a dielectric-dependent hybrid with spin–orbit coupling predicts that NaNbO3/NaSbO3, (001) orientation, at the in-plane lattice constant of NaTa0.5Sb0.5O3 has a valence band step from NaSbO3 to NaNbO3 of 0.691 eV, a calculated band gap of NaNbO3 of 3.54 eV and a calculated band gap of NaSbO3 of 3.66 eV.
HSE06 with spin–orbit coupling predicts that Ga0.75In0.25As/Al0.375In0.625P, (001) orientation, at the in-plane lattice constant of Ga0.75In0.25As has a valence band step from Al0.375In0.625P to Ga0.75In0.25As of 0.638 eV and a calculated band gap of Ga0.75In0.25As of 0.883 eV.
a dielectric-dependent hybrid with spin–orbit coupling predicts that β-Ga1.75Al0.25O3/β-AlGaO3, (010) orientation, at the in-plane lattice constant of β-Ga2O3 (remark: this method failed a lab check: barrier for holes) has a valence band step from β-AlGaO3 to β-Ga1.75Al0.25O3 of 0.0517 eV.
a dielectric-dependent hybrid with spin–orbit coupling predicts that β-Al0.25Ga1.75O3/β-Al1.25In0.5Ga0.25O3 on β-Al0.25Ga1.75O3(−201) (remark: this method failed a lab check: barrier for holes) has a valence band step from β-Al1.25In0.5Ga0.25O3 to β-Al0.25Ga1.75O3 of -0.144 eV.
HSE06 with spin–orbit coupling gives Ga0.8125Al0.1875N/GaN, (0001) orientation, at the in-plane lattice constant of GaN (remark: this method failed a lab check: barrier for holes) a valence band step from GaN to Ga0.8125Al0.1875N of -0.138 eV.
a dielectric-dependent hybrid with spin–orbit coupling predicts that PbTiO3/NaSbO3, (001) orientation, at the in-plane lattice constant of LaGaO3 has a valence band step from NaSbO3 to PbTiO3 of 1.98 eV, a calculated band gap of PbTiO3 of 2.38 eV and a calculated band gap of NaSbO3 of 3.39 eV.
HSE06 with spin–orbit coupling predicts that ZnS0.5Te0.5/Al0.75Ga0.25P on GaAs0.71P0.29(110) has a valence band step from Al0.75Ga0.25P to ZnS0.5Te0.5 of 0.316 eV, a calculated band gap of ZnS0.5Te0.5 of 2.21 eV and a calculated band gap of Al0.75Ga0.25P of 2.11 eV.
HSE06 with spin–orbit coupling gives Al0.1875Ga0.8125N/Al0.75Ga0.25N on Al0.75Ga0.25N(10−10) (remark: this method failed a lab check: barrier for holes) a valence band step from Al0.75Ga0.25N to Al0.1875Ga0.8125N of 0.508 eV.